- B4Ga2N3P3 (space group #21): r2SCAN calculated density 4.195 g cm⁻³, nearest-neighbor distance averaged over all atoms 1.777 Å, unit-cell parameter a 4.436 Å, unit cell dimension b 13.65 Å, unit cell dimension c 4.153 Å, ⟨d_NN⟩ (Ga site, 2-fold coordination) 2.068 Å
- Co2MnSn (space group Fm-3m): r2SCAN calculated density 9.188 g cm⁻³, nearest-neighbor distance averaged over all atoms 2.577 Å, unit-cell parameter a 5.951 Å, ⟨d_NN⟩ (Mn site, 8-fold coordination) 2.577 Å; vs observed: a = 6 Å (L2_1 Heusler, bulk)
- Sn5GeSi3C3 (space group P31m): r2SCAN calculated density 5.283 g cm⁻³, nearest-neighbor distance averaged over all atoms 2.274 Å, unit-cell parameter a 6.634 Å, unit cell dimension c 6.486 Å, avg. NN distance (Ge) 2.126 Å, avg. NN distance (Sn) 2.280 Å
- CNNbZr (space group #51): r2SCAN calculated density 7.479 g cm⁻³, nearest-neighbor distance averaged over all atoms 2.250 Å, unit-cell parameter a 5.426 Å, unit cell dimension b 3.132 Å, unit cell dimension c 5.492 Å, ⟨d_NN⟩ (Zr site, 6-fold coordination) 2.270 Å
- CoGaF6 (space group R-3): r2SCAN calculated density 4.324 g cm⁻³, nearest-neighbor distance averaged over all atoms 1.893 Å, unit-cell parameter a 4.946 Å, unit cell dimension c 13.20 Å, ⟨d_NN⟩ (Co site, 6-fold coordination) 1.913 Å
- Al5As5GaSb (space group #156): HSE06 calculated density 4.050 g cm⁻³, nearest-neighbor distance averaged over all atoms 2.481 Å, unit-cell parameter a 4.064 Å, unit cell dimension c 20.09 Å, ⟨d_NN⟩ (Sb site, 4-fold coordination) 2.596 Å
- MgScRhSn (space group F-43m): r2SCAN calculated density 6.520 g cm⁻³, nearest-neighbor distance averaged over all atoms 2.887 Å, unit-cell parameter a 6.667 Å, ⟨d_NN⟩ (Rh site, 8-fold coordination) 2.887 Å
- MoNbPt6Zn4 (space group #139): r2SCAN calculated density 15.29 g cm⁻³, nearest-neighbor distance averaged over all atoms 2.696 Å, unit-cell parameter a 3.987 Å, unit cell dimension c 22.14 Å, average nearest-neighbor distance around Mo (CN = 12) 2.797 Å, average nearest-neighbor distance around Nb (CN = 12) 2.797 Å